With PBEsol on HSE06 geometries, we obtain for a F_O-Fe_Ga pair in monoclinic Ga2O3 (charge +1, spin 5/2, on the O site with 3 Ga at a mean 1.91 Å and the Ga site with 6 O at a mean 2.00 Å, about C1 symmetry, nucleus: Fe with 5 O at 1.93 to 2.10 Å and 1 F at 2.19 Å, part of the defect and with the most spin) an integrated spin magnetization in the atom's Voronoi volume of 4.052 electrons. With HISS, we obtain for a vacancy of O next to a vacancy of O in α-Al2O3 (R-3c) (net spin 1 μB at charge +3 and 0 μB at charge +2) (remark: one charge is never the lowest (negative U); a lower electronic state was found; the pair isn't bound at some charges; such values missed their lab check) a vertical PL energy, conduction band electron captured by the defect at q = +3 of 4.56 eV, an E_abs for electron photoemission to the conduction band from q = +2 (vertical) of 7.50 eV, a photon energy of vertical emission on hole capture at charge +2, if radiative of 1.94 eV and a vertical hole photoionization energy of the defect in charge state +3 of 4.89 eV. Calculations on an O atom (bonded to 2 Ga and 2 Zn; 3.73 Å from the defect) at an O vacancy holding two H (charge 0; as two H on metals; the missing O was bonded to 2 Ga and 1 Zn; nearest metals Ga at 1.7 Å, Ga at 1.9 Å, Zn at 2.0 Å, Zn at 3.0 Å and Ga at 3.1 Å) in amorphous Ga-Zn oxide (Ga:Zn = 2:1) with HSE06 on r2SCAN geometries (remark: such values missed their lab check; a learned potential made the glass) yield a ¹⁷O quadrupolar coupling constant C_Q of 2.87 MHz. Calculations on pyridine adsorbed on AlN(0001), with OH on three in four of the top Al atoms and H2O on the rest (coverage 1.00 per nm², intact) with ωB97M-V//r2SCAN+rVV10 (remark: not checked against measurements; the slab has an unscreened polarization field; the surface is metastable, as it has a lower form) yield an E_slab+ads − E_slab − E_ads,free of -0.55 eV.